Computed values

- *CH₂C(CH₂)NH₂ → *CH₂C(CH₂)NH + *H on theta-CuAl₂(001) (Al-terminated): harmonic transition-state theory on RPBE//rev-vdW-DF2 (remark: the surface itself rearranges) log10 of the backward rate constant in s⁻¹ (300 °C, per site at unit coverages) -1.1
- BBB* → B2* + B* on the Si-terminated NbSi₂(101̄2) surface: harmonic transition-state theory on rev-vdW-DF2 (remark: this method missed its lab check on barriers; the saddle has no imaginary mode on a rigid slab; the surface itself rearranges) log10 of the backward rate constant in s⁻¹ (300 °C, per site at unit coverages) 8.7
- reaction Ru(cymene)(tmm)* → Ru(tmm)* + cymene* on Ru(0001), cymene: p-cymene, tmm: trimethylenemethane: harmonic transition-state theory on RPBE//rev-vdW-DF2 (remark: DFT didn't follow the whole path; the saddle is mainly another motion than the bond's breaking) log10 of the backward rate constant in s⁻¹ (300 °C, per site at unit coverages) -11.4, log10 of the reaction probability per collision from the gas (300 °C) -20.0
- cleavage of SiH₃SiH₂* into SiH₃* and SiH₂* on δ-Ni₂Si(100) terminated by Ni (axis convention b < a < c): harmonic transition-state theory on optB88-vdW//rev-vdW-DF2 (remark: the same calculation in rev-vdW-DF2 missed its lab check on barriers; the barrier may be too low, as DFT didn't follow the whole path) log10 of the backward rate constant in s⁻¹ (300 °C, per site at unit coverages) 7.7
- Al(CH₃)₂ClF* → Al(CH₃)₂Cl* + F* on the Al-terminated Al₃Ti(110) surface: harmonic transition-state theory on optB88-vdW//rev-vdW-DF2 (remark: the same calculation in rev-vdW-DF2 missed its lab check on barriers; an adsorbate has partly split) log10 of the backward rate constant in s⁻¹ (300 °C, per site at unit coverages) 9.7
- SiH₃CH₃* → SiH₂CH₃* + H* on the Si-terminated TaSi₂(101̄2) surface: harmonic transition-state theory on r2SCAN+rVV10//rev-vdW-DF2 (remark: the same calculation in rev-vdW-DF2 missed its lab check on barriers; a reactant or product has no intact minimum) log10 of the backward rate constant in s⁻¹ (300 °C, per site at unit coverages) 6.6
- TiHCl₃* + H* → TiCl₃* + H₂* over the Al-terminated γ-TiAl (110) surface: harmonic transition-state theory on r2SCAN+rVV10//rev-vdW-DF2 (remark: the same calculation in rev-vdW-DF2 missed its lab check on barriers; the energy of spin polarization is rev-vdW-DF2's; the saddle is only one stage's, and another may be higher; DFT didn't follow the whole path; the slab's lower magnetic state isn't used) log10 of the backward rate constant in s⁻¹ (300 °C, per site at unit coverages) 7.0
- *Mo(NH₃)(CO)₃ → *Mo(NH₃)(CO)₂ + *CO on β-Mo₂N(001) (Mo/N-terminated): harmonic transition-state theory on rev-vdW-DF2 (remark: this method missed its lab check on barriers; the surface itself rearranges; only an estimate, as no saddle converged) log10 of the backward rate constant in s⁻¹ (300 °C, per site at unit coverages) 5.6
- reaction SiClI3* → SiClI2* + I* on Si-terminated ZrSi2(021) (axes c < a < b): harmonic transition-state theory on RPBE//rev-vdW-DF2 (remark: the path may rise further; only an estimate, as no saddle converged) log10 of the backward rate constant in s⁻¹ (300 °C, per site at unit coverages) -1.6, log10 of the reaction probability per collision from the gas (300 °C) -9.6
- the reaction WOF2* → WF2* + O* on Si-terminated tetragonal WSi2(112): harmonic transition-state theory on RPBE//rev-vdW-DF2 (remark: the surface itself rearranges) log10 of the backward rate constant in s⁻¹ (300 °C, per site at unit coverages) 2.5
- conversion of the adsorbed amidinate complex Al(Me-amd)Cl₂ to surface-bound Al(Me-amd)Cl and Cl species on Al₃Sc(111) terminated by a mixed aluminum–scandium layer, Me-amd: N,N'-dimethylacetamidinate: harmonic transition-state theory on RPBE//rev-vdW-DF2 (remark: an earlier saddle may be higher) log10 of the backward rate constant in s⁻¹ (300 °C, per site at unit coverages) 7.4, log10 of the reaction probability per collision from the gas (300 °C) -7.0
- dissociation of SiBr₂Cl₂* into SiBr₂Cl* and Cl* on Si-terminated hexagonal MoSi₂(101̄1): harmonic transition-state theory on optB88-vdW//rev-vdW-DF2 (remark: the same calculation in rev-vdW-DF2 missed its lab check on barriers; the surface itself rearranges) log10 of the backward rate constant in s⁻¹ (300 °C, per site at unit coverages) -1.7
- Mo(111): cyclo[CH(CH₂CH₃)CH₂CH₂CH₂CH₂CH₂]* → cyclo[C(CH₂CH₃)CH₂CH₂CH₂CH₂CH₂]* + H*: harmonic transition-state theory on RPBE//rev-vdW-DF2 log10 of the backward rate constant in s⁻¹ (300 °C, per site at unit coverages) 8.7, log10 of the reaction probability per collision from the gas (300 °C) -14.5
- the reaction Al(C2H5)2(EtCp)* → Al(C2H5)(EtCp)* + C2H5* on Al/Co-terminated CoAl(110): harmonic transition-state theory on rev-vdW-DF2 (remark: this method missed its lab check on barriers; the program warned about an electronic state) log10 of the backward rate constant in s⁻¹ (300 °C, per site at unit coverages) 7.9
- the reaction Al(C2H5)3* + RuF5* → Al(C2H5)3F* + RuF4* on Al-terminated RuAl(100): harmonic transition-state theory on RPBE//rev-vdW-DF2 (remark: only an estimate, as no saddle converged; further bonds break past the saddle) log10 of the backward rate constant in s⁻¹ (300 °C, per site at unit coverages) -9.6
- scission of surface-bound Rh(C₂H₅)F₅ into surface-bound RhF₅ and C₂H₅ on the Al/Rh termination of RhAl(110): harmonic transition-state theory on rev-vdW-DF2 (remark: this method missed its lab check on barriers; no saddle, as the path falls straight to the products; a reactant or product has no intact minimum; further bonds break past the saddle) log10 of the backward rate constant in s⁻¹ (300 °C, per site at unit coverages) -6.1
- loss of one Cl atom from adsorbed SiH₂Cl₂ to the Rh(111) surface, leaving SiH₂Cl* and Cl*: harmonic transition-state theory on rev-vdW-DF2 (remark: this method missed its lab check on barriers; it probably has a faster way to split; only an estimate, as no saddle converged; a reactant or product has no intact minimum) log10 of the backward rate constant in s⁻¹ (300 °C, per site at unit coverages) -0.9
- the reaction Zn(C2H5)2* → Zn(C2H5)* + C2H5* on Cu(111): harmonic transition-state theory on rev-vdW-DF2 (remark: this method missed its lab check on barriers; it probably has a faster way to split; no saddle, as the path falls straight to the products; a reactant or product has no intact minimum) log10 of the backward rate constant in s⁻¹ (300 °C, per site at unit coverages) 9.5
- the reaction Si2H6* → SiH3SiH2* + H* on Si-terminated C54-TiSi2(111) precovered with 8.8 Br per nm², 1.36 nm² cell: harmonic transition-state theory on RPBE//rev-vdW-DF2 (remark: the surface itself rearranges; the layer rearranges into a higher form than its reference, and a lower one may exist; an adsorbed state may be short-lived; the layer has a lower arrangement that the search missed; the search may have missed a lower arrangement of the layer; may include a further rebuilding of the surface; the layer is metastable) log10 of the backward rate constant in s⁻¹ (300 °C, per site at unit coverages) 6.5
- the reaction SiClI2* → SiClI* + I* on Si-terminated PtSi(011) (axes b < a < c): harmonic transition-state theory on optB88-vdW//rev-vdW-DF2 (remark: the same calculation in rev-vdW-DF2 missed its lab check on barriers; further bonds break past the saddle) log10 of the backward rate constant in s⁻¹ (300 °C, per site at unit coverages) 10.7
- reaction Pt(MeCp)(CH3)3* → Pt(MeCp)(CH2)(CH3)2* + H* on Pt(111): harmonic transition-state theory on RPBE//rev-vdW-DF2 log10 of the backward rate constant in s⁻¹ (300 °C, per site at unit coverages) 3.4, log10 of the reaction probability per collision from the gas (300 °C) -14.3
- bimolecular surface reaction of IrF₆ and BH₂ adsorbates to IrF₅ and BH₂F adsorbates on the (211) face of iridium: harmonic transition-state theory on r2SCAN+rVV10//rev-vdW-DF2 (remark: the same calculation in rev-vdW-DF2 missed its lab check on barriers; a bond is so stretched that an adsorbate may be little more than its pieces; DFT didn't follow the whole path; further bonds break past the saddle) log10 of the backward rate constant in s⁻¹ (300 °C, per site at unit coverages) -5.5
- the reaction SiH3SiH2SiH2* → SiH2SiH2* + SiH3* on Co/Si-terminated CoSi(100): harmonic transition-state theory on optB88-vdW//rev-vdW-DF2 (remark: the same calculation in rev-vdW-DF2 missed its lab check on barriers) log10 of the backward rate constant in s⁻¹ (300 °C, per site at unit coverages) 10.1
- reaction Al(CH₃)₂* + TaI₅* → Al(CH₃)₂I* + TaI₄* on the Al-terminated Al₃Ta(110) surface: harmonic transition-state theory on optB88-vdW//rev-vdW-DF2 (remark: the same calculation in rev-vdW-DF2 missed its lab check on barriers; further bonds break past the saddle) log10 of the backward rate constant in s⁻¹ (300 °C, per site at unit coverages) -0.1
- decomposition of Si₂Cl₆* to SiCl₂SiCl₃* + Cl* over silicon-terminated CoSi₂(111) with preadsorbed cobalt (2.7 atoms/nm²), A = 1.12 nm²: harmonic transition-state theory on RPBE//rev-vdW-DF2 (remark: an adsorbate has partly split; DFT didn't follow the whole path; the saddle is mainly another motion than the bond's breaking) log10 of the backward rate constant in s⁻¹ (300 °C, per site at unit coverages) 0.0
- the reaction SiClN(CH3)2* → N(CH3)2* + SiCl* on Si-terminated MnP-type RhSi(011) (axes b < a < c): harmonic transition-state theory on RPBE//rev-vdW-DF2 (remark: a lower minimum than the products' lies just after the saddle) log10 of the backward rate constant in s⁻¹ (300 °C, per site at unit coverages) 9.7
- bimolecular surface reaction of WO₂Cl₂ and BH₂ adsorbates to WO₂Cl and BH₂Cl adsorbates on the (110) face of tungsten: harmonic transition-state theory on RPBE//rev-vdW-DF2 (remark: an earlier saddle may be higher) log10 of the backward rate constant in s⁻¹ (300 °C, per site at unit coverages) 7.9
- the reaction Co(CH2CCH2)(CO)2* → Co(CO)2* + CH2CCH2* on Co(0001): harmonic transition-state theory on optB88-vdW//rev-vdW-DF2 (remark: the same calculation in rev-vdW-DF2 missed its lab check on barriers; the program warned about an electronic state) log10 of the backward rate constant in s⁻¹ (300 °C, per site at unit coverages) 10.6
- surface reaction SiFN(CH₃)₂_ads → SiN(CH₃)₂_ads + F_ads on NiSi(111), Ni/Si termination: harmonic transition-state theory on r2SCAN+rVV10//rev-vdW-DF2 (remark: the same calculation in rev-vdW-DF2 missed its lab check on barriers) log10 of the backward rate constant in s⁻¹ (300 °C, per site at unit coverages) 0.9
- surface reaction AlH₂Cl_ads → AlHCl_ads + H_ads on NiAl(110), Al/Ni termination: harmonic transition-state theory on rev-vdW-DF2 (remark: this method missed its lab check on barriers) log10 of the backward rate constant in s⁻¹ (300 °C, per site at unit coverages) 10.5, log10 of the reaction probability per collision from the gas (300 °C) 0.0